First-principles data

[r²SCAN+rVV10] Ge(111), with one H on each top Ge atom, etch step (*Ge)GeHCl2 → *GeCl + GeHCl(g) (GeHCl leaving), 1.25 nm² cell: length of the new Ge-Cl bond in the product = 2.20 Å